Formula, Case, Theory, Remark, Result
As3≡Ga• dangling bond near the HfO2/GaAs(110) interface, "1.0 Å into the GaAs from interface 2, the lower (110) face of GaAs against HfO2, total charge 0, reaction: Ga• + H2O → Ga-OH + H", r2SCAN, "one path at one site in one model; the released atom ends up bonded, not free; the reactants have a lower arrangement; not checked against measurements", "Ea,fwd 0.41 eV; reaction energy, ΔE -0.46 eV"
SiO2 layer on Si(001) (model no. 2), "Si dangling bond (backed by three Si, a model of the Pb1 centre) near the interface, 1.1 Å into the Si from interface 2, total charge 0, reaction: Si• + H2O → Si-OH + H", r2SCAN, "one path at one site in one model; the released atom ends up bonded, not free; not checked against measurements", "Ea,fwd 0.83 eV; reverse barrier 0.72 eV; reaction energy, ΔE 0.11 eV"
"Si DB backed by three O atoms near the Si0.5Ge0.5(001)/SiO2 interface, Si0.5Ge0.5 strained to Si", "3.6 Å into the amorphous SiO2 from interface 2, total charge 0, reaction: Si-Cl + H2O → Si-OH + HCl", r2SCAN+rVV10, one path at one site in one model; the reactants have a lower arrangement; not checked against measurements, "Ea,fwd 1.13 eV; reaction energy, ΔE -0.18 eV"
O vacancy near the SiO2/4H-SiC(11-20) interface, "3.2 Å into the amorphous SiO2 from interface 1, total charge 0, reaction: Si-Si + H2 → Si-H + H-Si", r2SCAN, one path at one site in one model; may include a change elsewhere in the stack; not checked against measurements, "Ea,fwd 2.63 eV; reverse barrier 2.70 eV; reaction energy, ΔE -0.07 eV"
vacant O site near the boundary between non-crystalline La2O3 and non-crystalline SiO2, "1.2 Å into the amorphous SiO2 from interface 1, total charge 0, reaction: Si-Si + H2O → Si-OH + H-Si", r2SCAN, one path at one site in one model; a route with other bond changes is lower; the reactants have a lower arrangement; not checked against measurements, "Ea,fwd 1.63 eV"
SiO2 on Si0.75Ge0.25(001) strained to Si, "Si dangling bond (backed by two Si and one Ge, a model of the Pb1 centre) near the interface, 1.0 Å into the Si0.75Ge0.25 from interface 1, total charge 0, reaction: Si-F → bare Si + F in a nearby bond", HSE06, one path at one site in one model; the bonds that change differ from those named; not checked against measurements, "Ea,fwd 2.25 eV; reverse barrier 0.38 eV; reaction energy, ΔE 1.87 eV"
O vacancy near the Al2O3/cation-terminated In0.5Ga0.5As(001) interface, "2.0 Å into the amorphous Al2O3 from interface 1, the upper cation-terminated (001) face of In0.5Ga0.5As against Al2O3, total charge 0, reaction: the O vacancy + H2 → 2 H on its cations", r2SCAN, one path at one site in one model; not checked against measurements, "Ea,fwd 0.66 eV; reverse barrier 1.79 eV; reaction energy, ΔE -1.13 eV"
regular Si–O bond near the interface in a HfO2/SiO2/Si(110) stack, "1.0 Å into the amorphous SiO2 from interface 1, the upper (110) face of Si against SiO2, total charge 0, reaction: among the atoms of Si-O + H2, a step that breaks H-H and forms O-H and Si-H", RPBE, one path at one site in one model; a more direct path may be much lower; may include a change elsewhere in the stack; the reactants have a lower arrangement; not checked against measurements, "Ea,fwd 1.05 eV"
N dangling bond (backed by two Si) near the interface of Si4O5N2 on Si(001), "3.7 Å into the amorphous Si4O5N2 from interface 2, total charge +1, reaction: N-H → bare N + H on a nearby anion", HSE06, "one path at one site in one model; a carrier stays in the bands, so the reacting atoms have another charge; not checked against measurements", "Ea,fwd 2.96 eV"
"near-interface V_O, SiO2 on the polar faces of GaN", "3.0 Å into the amorphous SiO2 from interface 1, the Ga face, (0001), of GaN against SiO2, total charge 0, reaction: among the atoms of Si-Si + HF, a step that breaks Ga-F, Si-Si and O-H and forms Ga-H, Si-F and Si-F", r2SCAN+rVV10, "one path at one site in one model; a more direct path may be much lower; more than one step, with one saddle converged; not checked against measurements", "Ea,fwd 1.32 eV; reverse barrier 2.50 eV"
(Si2Ga)≡N• dangling bond near the Si3N4/polar Al0.25Ga0.75N interfaces, "1.5 Å into the amorphous Si3N4 from interface 1, the metal face, (0001), of Al0.25Ga0.75N against Si3N4, total charge 0, reaction: N-H → bare N + H on a nearby anion", HISS, one path at one site in one model; not checked against measurements, "Ea,fwd 0.47 eV; reverse barrier 0.37 eV; reaction energy, ΔE 0.11 eV"
regular O atom near the interface of amorphous SiO2 on rutile SnO2(101), "0.8 Å into the amorphous SiO2 from interface 1, total charge +1, reaction: O-H → H on another O, sought towards the channel's middle", r2SCAN, one path at one site in one model; a route with other bond changes is lower; not checked against measurements, "Ea,fwd 1.66 eV; reverse barrier 0.93 eV"
regular Zn–O bond near the interface between amorphous InGaZn4O7 and amorphous HfO2 on top of it, "1.9 Å into the amorphous InGaZn4O7 from interface 2, total charge 0, reaction: Zn-O + H2O → Zn-OH + H-O", HSE06, "one path at one site in one model; the top is that of the reactants' approach, before the bond breaks; not checked against measurements", "Ea,fwd 0.82 eV; reverse barrier 0.36 eV"
regular Si-Ge bond near the interface of SiO2 on Ge(001), "0.2 Å into the amorphous SiO2 from interface 2, total charge 0, reaction: Si-Ge + H2O → Si-OH + H-Ge", r2SCAN, one path at one site in one model; not checked against measurements, "Ea,fwd 0.96 eV; reverse barrier 1.01 eV; reaction energy, ΔE -0.06 eV"
"silicon dangling bond with two Si neighbors and one O neighbor, near the interface between Si(001) and HfO2", "0.6 Å into the Si from interface 2, the lower (001) face of Si against HfO2, total charge 0, reaction: Si-H + HF → Si-F + H2", RPBE, one path at one site in one model; not checked against measurements, "Ea,fwd 0.89 eV; reverse barrier 2.17 eV; reaction energy, ΔE -1.27 eV"
near-interfacial V_O in Si0.5Ge0.5(001)/SiO2/HfO2 (Si0.5Ge0.5 pseudomorphic to Si), "1.1 Å into the amorphous SiO2 from interface 1, the upper (001) face of Si0.5Ge0.5 against SiO2, total charge 0, reaction: Si-Si + H2O → Si-OH + H-Si", r2SCAN+rVV10, one path at one site in one model; may include a change elsewhere in the stack; not checked against measurements, "Ea,fwd 0.49 eV; reverse barrier 2.62 eV; reaction energy, ΔE -2.13 eV"